Simulation summary

Ru(tmm)(CO)3 adsorbed on Al-terminated RuAl(100) precovered with 22.3 Ru per nm², 1.61 nm² cell, tmm: trimethylenemethane | r²SCAN+rVV10//rev-vdW-DF2 (remark: the same calculation in rev-vdW-DF2 missed its lab check on clean surfaces; an adsorbed state may be short-lived; it may split as it lands; the search may have missed a lower arrangement of the layer; it binds differently on the clean surface) | change in adsorption energy from the clean surface (positive if weaker) -4.04 eV
single Cr adatom on uncoated GaN(101̄0) | rev-vdW-DF2 (remark: the same calculation in r2SCAN+rVV10 missed its lab check on metal adatoms; the adatom is metastable, as it's lower once it enters or rearranges the surface) | adsorption energy from the free atom (negative if bound) -2.330 eV
alpha-quartz germanium(IV) oxide, complex of an Al substitutional on Ge and the H interstitial, charge 0, atom: O with 1 H at 0.99 Å, 1 Ge at 1.82 Å and 1 Al at 1.89 Å, 1.0 Å from the defect | PBEsol ΔSCF on r²SCAN geometries (remark: such values missed their lab check) | core-level O 1s binding-energy shift (relative to the perfect crystal) 1.94 eV
the gas-phase silylation MoCp2Cl2 + SiH4 → Mo(SiH3)CpCl2 + CpH | transition-state theory with Eckart tunneling on r²SCAN-D4//ωB97X-D3(BJ) (remark: not checked against measurements; needs a change of spin, so may be far slower; another path, which needs no crossing of spins, may set the rate) | log10 of the rate constant in cm³ molecule⁻¹ s⁻¹ (100 °C, triplet path, high-pressure limit) -35.7 | log10 of the rate constant in cm³ molecule⁻¹ s⁻¹ (200 °C, triplet path, high-pressure limit) -30.9 | log10 of the rate constant in cm³ molecule⁻¹ s⁻¹ (300 °C, triplet path, high-pressure limit) -27.7 | log10 of the rate constant in cm³ molecule⁻¹ s⁻¹ (400 °C, triplet path, high-pressure limit) -25.4
wurtzite aluminium nitride (P6₃mc), complex of a N interstitial and a N interstitial, charge state -1, C1 symmetry | r²SCAN (remark: the defect has a further local mode, which wasn't calculated) | bond length N-N (the shortest at the defect) 1.336 Å | net spin moment 1 μB
ordered Hf₀.₅Zr₀.₅O₂ (Pc), complex of a N substitutional on O and a Ta substitutional on Hf, polar orthorhombic phase, Hf and Zr in alternate (001) planes, charge +1, spin 1/2, on the O site with 2 Hf and 1 Zr at a mean 2.11 Å, about C1 symmetry, nucleus: Zr with 6 O at 2.03 to 2.26 Å and 1 N at 2.28 Å, 2.28 Å from the atom with the most spin | HSE (remark: hardly checked against measurements for such a metal; this charge is never the stable one; the isotropic part is numerically unsure by about 3 MHz; the isotropic part lacks core polarization) | principal ⁹¹Zr hyperfine value (smallest in size) 8.35 MHz | principal ⁹¹Zr hyperfine value (middle in size) 9.17 MHz | principal ⁹¹Zr hyperfine value (largest in size) 9.82 MHz
In-Ga-Zn oxide (amorphous, 1:2:1 metal atomic ratio), Zn atom (bonded to 5 O; 2.81 Å from the defect) at an O vacancy holding two H (charge +2; as one H on metal and a hydroxyl; the missing O was bonded to 2 Ga and 1 Zn; nearest metals Ga at 1.7 Å, Zn at 2.1 Å, Ga at 2.9 Å, Ga at 3.1 Å and Zn at 3.3 Å) | r²SCAN (remark: such values missed their lab check; a learned potential made the glass; includes a lasting rearrangement of the glass) | quadrupole coupling C_Q of ⁶⁷Zn -7.3 MHz | field-gradient asymmetry η 0.52
thermal ALD of MoSi2 on Si-terminated hexagonal MoSi2(10-11) from Mo(N(CH3)2)4, then SiH3Cl, doses: 10 Pa for 2 s then 100 Pa for 10 s, with 5 s purges | a mean-field microkinetic model on rev-vdW-DF2 (worse than guessing on published processes) (remark: this model missed its lab check; growth from the precursor alone may be false; the model has no sink for the precursor's carbon, so any that stays limits growth; saturation is unsure, as dense layers rebuild the surface; unlimited, CVD-like growth from an endless supply of gas, off the film's composition, with solid Mo2C favoured) | net Mo growth per cycle (200 °C) 3100 atoms/nm² | net Si growth per cycle (200 °C) 2.3 atoms/nm² | net Mo growth per cycle (300 °C) 100000 atoms/nm² | net Si growth per cycle (300 °C) 27 atoms/nm²
β-Si₃N₄(0001) at surface densities of 6.0 Cl nm⁻² and 6.0 NH nm⁻², etch step (*N)2(*NH)SiCl + HF(g) + H2O(g) → (*N)2(*NH)SiF + HCl(g) + H2O(g) (HF replacing Cl, with H2O as the proton's relay), lateral cell size: 1.50 nm² | r²SCAN+rVV10 (remark: one edge is a state of the slab's back) | highest occupied level of the slab (before the step, relative to vacuum) -6.42 eV | lowest unoccupied level of the slab (before the step, relative to vacuum) -1.85 eV | highest occupied level of the slab (after the step, with any gaseous product gone, relative to vacuum) -6.41 eV
amorphous gallium-zinc oxide (2:1 Ga:Zn), O atom (bonded to 2 Ga and 1 Zn; 3.35 Å from the defect) at interstitial H (charge +1; as a hydroxyl; nearest metals Zn at 2.4 Å, Ga at 2.4 Å, Ga at 2.6 Å, Zn at 2.6 Å and Ga at 2.8 Å) | r²SCAN (remark: not checked against measurements; a learned potential made the glass; includes a lasting rearrangement of the glass; without the cell's charged background, about 0.2 eV higher per unit of positive charge; with the core hole its sign may differ) | initial-state O 1s binding-energy shift (relative to its element's mean in the defect-free film) -0.37 eV | initial-state O 1s binding-energy shift (relative to the same atom without the defect) -0.01 eV
CH2OH adsorbed on Mo(321) precovered with 9.0 CO per nm², 1.11 nm² cell | RPBE//rev-vdW-DF2 (remark: the same calculation in rev-vdW-DF2 missed its lab check on clean surfaces; the layer rearranges into a higher form than its reference, and a lower one may exist; the layer has a lower arrangement that the search missed; the search may have missed a lower arrangement of the layer) | formation energy (against CH4(g), H2O(g) and H2(g)) 1.98 eV | change in adsorption energy from the clean surface (positive if weaker) 1.00 eV
amorphous InGaZnO4, nearest metal to an H on metal at an O vacancy holding one H (charge -1; with two electrons trapped on metals) | r²SCAN (remark: such values missed their lab check; a learned potential made the glass; some sites may ionize in a larger cell; some sites include a lasting rearrangement of the glass; most sites are probably less stable than at charge +1) | size of the quadrupole coupling C_Q of ⁶⁷Zn (mean over 24 sites where that is Zn) 19.4 MHz | size of the quadrupole coupling C_Q of ⁶⁷Zn (lowest of 24 sites where that is Zn) 7.5 MHz | size of the quadrupole coupling C_Q of ⁶⁷Zn (highest of 24 sites where that is Zn) 35.0 MHz | scatter (1σ) of the size of the quadrupole coupling C_Q of ⁶⁷Zn (over 24 sites where that is Zn) 6.4 MHz | size of the quadrupole coupling C_Q of ⁶⁷Zn (mean over the 16 sites where it's bonded to 3 O and 1 H) 19.7 MHz | size of the quadrupole coupling C_Q of ⁶⁷Zn (mean over the 7 sites where it's bonded to 4 O and 1 H) 18.0 MHz
fluorinated monoclinic HfO2(-111), with 18.3 F per nm², recoil ejection of F from the surface, kick 50° from the outward normal at a random open azimuth to the F atom, which has 1 F-Hf bond to the surface and is outermost, 1.31 nm² cell at 0 K, one trajectory after a recoil of 11.14 eV | r²SCAN molecular dynamics | kinetic energy of the F along the normal (at 7.96 fs) 3.12 eV | kinetic energy of the F along the normal (at 18.35 fs) 1.97 eV | kinetic energy of the F along the normal (at 30.29 fs) 1.53 eV | kinetic energy of the F along the normal (at 43.11 fs) 1.35 eV | kinetic energy of the F along the normal (at 57.76 fs) 1.20 eV
bare diamond(100), with symmetric dimers (2×1), Cl atom (bonded to C of the surface) of reacted SiCl4 (split into Cl3Si (on C) and Cl (on C)), coverage 0.99 per nm² | r²SCAN+rVV10 (remark: other products may be lower) | bond length Cl-C (to the surface) 1.78 Å | height above the adsorbate-free surface's top heavy atom 1.6 Å
GaAs(110) clean surface, reaction Ga(CH3)3(g) → Ga(CH3)2* + CH3* (dissociative adsorption; Ga(CH3)2 goes to the Bi atom and CH3 to the Ga atom) at two bonded surface atoms (bare Ga and bare Bi), 1.35 nm² simulation cell | RPBE//r²SCAN+rVV10 (remark: r2SCAN+rVV10 missed its lab check on barriers; a barrierless path may exist) | activation barrier (largest rise from a minimum to a saddle) 0.19 eV | transition-state energy (relative to the separated reactants) 0.62 eV | reverse barrier 0.61 eV | overall barrier (largest rise from any state to a later one) 0.62 eV
one Hf atom on free-standing monolayer 1T-TiS2 with one S vacancy in the upper face, where it lands from above | r²SCAN+rVV10 (remark: this method missed its lab check; the atom pulls one of the sheet's from its place) | height above the sheet's mid-plane 2.28 Å
crystalline InGaZnO₄ (R3m) containing 4.9×10²⁰ cm⁻³ of substitutional Zr on 4% of the Zn positions, non-SOC calculation, crystal with distinct Ga and Zn layers, ordered array of charge-neutral dopants, undoped lattice constants from r2SCAN | r²SCAN (remark: the same calculation in HSE06 missed its lab check) | rise of the absorption edge (undoped host with as many electrons in rigid bands) 1.141 eV | optical effective mass (undoped host with as many electrons in rigid bands) 0.415 m_e | unscreened plasma energy (undoped host with as many electrons in rigid bands) 1.81 eV
bare (110) surface of In₀.₅Ga₀.₅As, etch step *Ga + *AsH2 + HBr(g) → *Ga-Br + AsH3(g) (HBr turning AsH2 into AsH3, with its Br going to Ga; once the site has reacted with 2 HBr), lateral cell size: 1.46 nm² | rev-vdW-DF2//r²SCAN+rVV10 (remark: not checked against measurements; a better way to the gas may need less; includes a rearrangement after desorption; the alloy is an ordered stand-in) | desorption energy of the gaseous product -0.05 eV
MeOH adsorbed on GaAs(100)-(2×2), ending in As dimers with one H each, associative (non-dissociative) adsorption at 0.78 nm⁻² | HSE06-D3//r²SCAN+rVV10 (remark: not checked against measurements) | adsorption energy (negative if bound) -0.42 eV
bare α-quartz SiO₂(0001) closed by siloxane bridges, etch step (*O)2SiF2 + HF(g) + H2O(g) → (*O)SiF3 + *OH + H2O(g) (HF breaking the Si-O back bond, with H2O as the proton's relay; once the site has reacted with 2 HF), lateral cell size: 1.44 nm² | r²SCAN+rVV10 | length of the new Si-F bond in the product 1.56 Å | length of the new O-H bond in the product 0.97 Å
N interstitial near the amorphous HfO₂/amorphous InGaZn₄O₇ interface, 0.6 Å into the amorphous HfO2 from interface 2, bonded to 3 O at charge +5, bonded to 1 Hf + 1 In + 1 O + 1 Zn at charge -1 | HSE (remark: one site in one model; a metastable level; includes a wider rearrangement of the stack; the defect moves or rebonds away from this site; not converged with the cell's size; this method missed its lab check) | transition level above valence band of amorphous InGaZn4O7 (0/-1) 2.44 eV | transition level below conduction band of amorphous InGaZn4O7 (0/-1) 0.03 eV | transition level above valence band of amorphous HfO2 (0/-1) 2.44 eV | transition level below conduction band of amorphous HfO2 (0/-1) 3.11 eV
clean Y₂O₃(111) (bixbyite, space group Ia-3), Cl atom (bonded to 3 Y of the surface) of reacted HfCl4 (split into Cl3Hf (on O and Y) and Cl (on Y)), 0.52 nm⁻² coverage | r²SCAN ΔSCF on r²SCAN+rVV10 geometries (remark: not checked against measurements; other products may be lower) | core-level Cl 2p3/2 binding-energy shift (relative to Cl bonded to Hf in gaseous HfCl4) -3.02 eV | initial-state part of the Cl 2p3/2 shift (relative to Cl bonded to Hf in gaseous HfCl4) -1.95 eV | final-state (screening) part of the Cl 2p3/2 shift (relative to Cl bonded to Hf in gaseous HfCl4) -1.07 eV
V_C near the Al₂O₃/4H-SiC(0001) interface, 5.9 Å into 4H-SiC from interface 2 (C face, (0001̄), 4H-SiC/Al₂O₃), site bonded to 4 Si | HSE (remark: one site in one model) | net spin moment (charge state +1) 1 μB | shortest distance across the vacancy, Si-Si (charge state +1) 2.91 Å | largest Hirshfeld spin of one atom, on Si (charge state +1) 0.20 μB
aqueous-phase reaction [Sn(C₂H₃N₃)(H₂O)₃]²⁺ + C₂H₃N₃ → [Sn(C₂H₃N₃)₂(H₂O)₃]²⁺, ligand, in any protonation state: 1,2,4-triazole | LC-ωPBE-D3(BJ)/SMD//B3LYP-D4 with no outer waters (remark: the same calculation in ωB97M-V/SMD missed its lab check; the method's mean absolute error on like measurements is 10.4 log units) | log10 of the binding constant at 25 °C -0.7